DFT results

We ran perturbation theory (r2SCAN) on BaSr3Bi2O in I4mm (temperature: 600, bands: hse06, carriers: electrons, doping: 19) and found that its electronic permittivity, as AMSET was given it is 8.2.
We ran r2SCAN+rVV10 on NiAs-type beryllium telluride in P6_3/mmc and found that its shear modulus is 17 GPa and its Young's modulus is 48 GPa.
We ran r²SCAN on Cu2CdGeTe2Se2 in C2 and found that its lattice thermal conductivity along a at 300 K by the Boltzmann equation in r2SCAN is 3.64 W/(m K), its lattice thermal conductivity along b at 300 K by the Boltzmann equation in r2SCAN is 3.86 W/(m K), its lattice thermal conductivity along c at 300 K by the Boltzmann equation in r2SCAN is 4.22 W/(m K), its free path beyond which half of the heat is carried at 300 K by the Boltzmann equation in r2SCAN is 114.5 nm, its mean lattice thermal conductivity with one isotope of each element at 300 K by the Boltzmann equation in r2SCAN is 3.91 W/(m K) and its share of the heat-carrying phonons' scattering that is by four-phonon collisions at 300 K by the Boltzmann equation in r2SCAN is 14.7 %.
We ran r2SCAN+rVV10 on Ga4SnSb2Te in I-42m and found that its lattice thermal conductivity along a at 300 K by the Boltzmann equation in r2SCAN is 14.96 W/(m K), its lattice thermal conductivity along b at 300 K by the Boltzmann equation in r2SCAN is 14.96 W/(m K), its lattice thermal conductivity along c at 300 K by the Boltzmann equation in r2SCAN is 13.39 W/(m K), its free path beyond which half of the heat is carried at 300 K by the Boltzmann equation in r2SCAN is 194.3 nm, its mean lattice thermal conductivity with one isotope of each element at 300 K by the Boltzmann equation in r2SCAN is 14.69 W/(m K) and its share of the heat-carrying phonons' scattering that is by four-phonon collisions at 300 K by the Boltzmann equation in r2SCAN is 12.4 %.
When Fe13Ge2 in P-1 is calculated with r2SCAN+rVV10, the density is 8.17 g/cm³, the energy above competing phases is 11 meV/atom, the cohesive energy is 4.86 eV/atom and the states at Fermi level is 0.50 per eV per atom.
We ran r2SCAN, at 300 K with vibrations on Ti4GaC3 MAX phase and found that its volume at 300 K with vibrations by r2SCAN is 12.02 Å³ per atom.
We ran Boltzmann equation in the hybrid HSE06, with Pb's mass set to 40 on tetragonal perovskite PbVO3 (temperature: 300, grain: 50, mass of: Pb, mass: 40.0) and found that its mean width of the phonons, as a share of their frequency, at 300 K by the Boltzmann equation in HSE06, with one element's mass changed is 1.68 %, its share of the lattice thermal conductivity that is tunnelling between modes at 300 K by the Boltzmann equation in HSE06, with one element's mass changed is 1.51 %, its share of the heat-carrying phonons' scattering that is by four-phonon collisions at 300 K by the Boltzmann equation in HSE06, with one element's mass changed is 7.2 % and its free path beyond which half of the heat is carried at 300 K by the Boltzmann equation in HSE06, with one element's mass changed is 36.6 nm.
We ran r2SCAN+rVV10 on zinc blende magnesium selenide and found that its lattice thermal conductivity along a at 300 K by the Boltzmann equation in r2SCAN is 25.40 W/(m K), its lattice thermal conductivity along b at 300 K by the Boltzmann equation in r2SCAN is 25.40 W/(m K), its lattice thermal conductivity along c at 300 K by the Boltzmann equation in r2SCAN is 25.40 W/(m K), its free path beyond which half of the heat is carried at 300 K by the Boltzmann equation in r2SCAN is 84.0 nm, its mean lattice thermal conductivity with one isotope of each element at 300 K by the Boltzmann equation in r2SCAN is 27.94 W/(m K) and its share of the heat-carrying phonons' scattering that is by four-phonon collisions at 300 K by the Boltzmann equation in r2SCAN is 16.0 %.
We ran r²SCAN on Ca4HfN4 in P-1 and found that its volume is 16.8 Å³/atom.
When Nb2VCo3 in P63/mmc is calculated with r²SCAN, the net moment is 0.20 μB/atom.
We ran r²SCAN on U3Co2Si7 in Cmmm and found that its largest atomic moment is 2.16 μB, its magnetisation is 0.00 T, its size of the spin polarisation at Fermi level is 0.00 % and its lead of parallel spins over the best other order is -47 meV per magnetic atom.
We ran r2SCAN, from the elastic constants on YCuTe2 in P2/m and found that its longitudinal sound speed of a polycrystal is 3.56 km/s, its shear sound speed of a polycrystal is 1.91 km/s and its Debye temperature from the elastic constants is 206 K.
When SmMoO4Cl in C2/m is calculated with r²SCAN, the volume is 18.1 Å³/atom.
We ran r²SCAN on the (011) surface of RbTl3O5 in Pnma (remark: may be polar) and found that its surface energy is 0.74 J/m2.
We ran HSE06 on calcium ferrite-type strontium indate and found that its calculated band gap is 3.52 eV. In the lab, it shows a band gap of 3.6 eV (tunnel structure).
When the (01-12) surface of Fe2(SO4)3 in R-3 is calculated with r2SCAN+U, the surface energy is 0.38 J/m2.